{"formula": "ThUC2", "sg": "R-3m", "xc": "DFT-r2SCAN", "remark": "the magnetic order is undecided", "largest atom-resolved magnetic moment [Bohr magnetons]": 0.33, "magnetisation μ0M [T]": 0.00, "magnitude of the spin polarisation P at the Fermi energy [%]": 0.00, "energy gain of the FM state over the most stable alternative spin configuration [meV per magnetic atom]": -3}
{"formula": "BaAg4As2", "sg": "R-3m", "xc": "DFT-r2SCAN", "elastic shear modulus [GPa]": 18, "modulus of elasticity [GPa]": 50}
{"formula": "Hf2ZrN4", "sg": "C2/m", "xc": "r2SCANh", "calculated smallest direct band-gap energy Eg,dir [eV]": 1.88, "calculated band gap with SOC [eV]": 1.86, "density [g cm⁻³]": 9.02}
{"formula": "Ti5Ta", "sg": "P-62m", "case": "(10-10) surface", "xc": "DFT-r2SCAN", "remark": "on (10−10), C next to Ti, H to Ta and Ti", "dissociative chemisorption energy of CH4 with fragments on neighbouring sites at the r²SCAN level [eV]": -0.98}
{"formula": "antiperovskite Sr3GeO", "sg": "Pnma", "xc": "DFT-HSE06", "calculated Eg [eV]": 0.73}
{"formula": "TmIrO4", "sg": "P21/c", "xc": "DFT-r2SCAN", "elongation of the equilibrium crystal shape": 1.09, "Wulff shape flatness": 1.12, "surface area fraction of the dominant form on the equilibrium crystal shape [%]": 17, "area-weighted mean surface energy from the Wulff construction [J m⁻²]": 1.37, "formation energy E_f of 5 nm NPs [eV per atom]": -2.029, "Wulff shape sphericity Ψ": 0.93}
{"formula": "Zr3P", "sg": "P42/n", "xc": "DFT-PBEsol", "atomic volume [Å^3/atom]": 19.0}
{"formula": "Nb3Pd (001) surface", "sg": "Cmmm", "xc": "the study of adsorption in HSE06+D4 (starting from r2SCAN's structures)", "oxygen adsorption energy E_ads at the HSE06-D4 level [eV]": -2.16}
{"formula": "VOs", "sg": "Pm-3m", "case": "(110) surface", "xc": "RPBE", "ΔE_C (RPBE) [eV]": 1.44}
{"formula": "Hf4NbC5", "sg": "R-3m", "xc": "DFT-PBEsol", "ΔHf [eV per atom]": -0.93}
{"formula": "Ti4VGe3 (110) surface", "sg": "I4/mcm", "xc": "DFT-r2SCAN", "E_vac − EF [eV]": 4.52}
{"formula": "SnVO2", "sg": "R-3m", "xc": "DFT-r2SCAN", "ΔHf [eV per atom]": -1.88}